r²SCAN+rVV10 gives C6H5NH2 adsorbed on bare Cu(110) (associative (non-dissociative) adsorption at 0.93 nm⁻²) a net Bader charge on the adsorbate of -0.05 e and a work function change on adsorption of -1.19 eV.
rev-vdW-DF2 predicts that Cu(P(CH3)3) adsorbed on Al-terminated θ-CuAl2(001) precovered with 8.2 O per nm² (lateral cell area: 1.83 nm²) (remark: the surface itself rearranges; the layer rearranges into a lower form than its reference; the layer has a lower arrangement that the search missed; the search may have missed a lower arrangement of the layer) has a net Bader charge on the adsorbate of -0.73 e, a work function change on adsorption of -0.62 eV and a highest harmonic wavenumber of the adsorbate of 3038 cm-1.
rev-vdW-DF2 predicts that Mo(CO)6 adsorbed on Si-terminated tetragonal MoSi2(112) precovered with 6.1 Cl per nm² (1.65 nm² cell) (remark: the surface itself rearranges; the search may have missed a lower arrangement of the layer; may include a further rebuilding of the surface) has a net Bader charge on the adsorbate of -0.04 e, a work function change on adsorption of -0.03 eV and a highest harmonic wavenumber of the adsorbate of 2099 cm-1.
rev-vdW-DF2 gives HCOOH adsorbed on Mo(110) precovered with 1.1 PhMe per nm² (1.75 nm² cell) a net Bader charge on the adsorbate of -1.03 e, a work function change on adsorption of -0.16 eV and a highest harmonic wavenumber of the adsorbate of 3481 cm-1.
r²SCAN+rVV10 predicts that adsorbed CF4 on bare Ti(0001) (associative (non-dissociative) adsorption at 0.84 nm⁻²) (remark: the program warned about an electronic state; the slab's magnetism is unchecked; the slab's magnetism is probably much exaggerated; some Bader basins are ill defined) has a net Bader charge on the adsorbate of -0.06 e.
rev-vdW-DF2 predicts that SiHI2 on Ru/Si-terminated CsCl-type RuSi(110) precovered with 5.1 I atoms per square nanometre (lateral cell area: 0.97 nm²) has a net Bader charge on the adsorbate of 0.11 e, a work function change on adsorption of -0.06 eV and a highest harmonic wavenumber of the adsorbate of 1584 cm-1.
rev-vdW-DF2 gives Pt(CH3)3Cp adsorbed on Si-terminated PtSi(011) (axes b < a < c) precovered with 5.7 I per nm² (1.58 nm² cell) a net Bader charge on the adsorbate of -0.03 e, a work function change on adsorption of -0.05 eV and a highest harmonic wavenumber of the adsorbate of 3158 cm-1.
r²SCAN+rVV10 gives NO on a fluorinated bixbyite In2O3(111) slab with 3.4 F in bridging sites per nm² (associative (non-dissociative) adsorption at 0.56 nm⁻²) (remark: a self-trapped state could be lower; the gap nearly closes, so it's sensitive to the cell and method; a bond of the surface opens) a net Bader charge on the adsorbate of -0.11 e, a vacuum level shift on adsorption of -0.20 eV and a magnitude of the adsorbate's Hirshfeld spin moment of 0.01 μB.